Calculated properties

At the PBE level, potassium acid fluoride (KHF2) (No. 140) (remark: doubtful: it includes the strain energy of another functional's geometry) shows a formation energy from the elements of -2.25 eV/atom. Experimentally, KHF2 (I4/mcm) has a formation enthalpy of -219.98 kcal/mol (298 K).

According to PBE, Li2AgSb (Cmcm) has a formation energy from the elements of -0.42 eV/atom.